DFT results

When NiFe [C2/m] (+1.5% biaxial strain in the (100) plane) is calculated with PET-OMat-S (machine-learned potential), the strain-induced change in total energy is 5.023 meV atom⁻¹ and the mean in-plane stress σ$_∥$ (positive = tensile) is 4.659 GPa.
We ran DFT (PBEsol) on BiSbTe [P3m1] (+3% uniaxial strain along [1-100]) (remark: doubtful) and found that its strain-induced change in total energy is 3.472 meV atom⁻¹.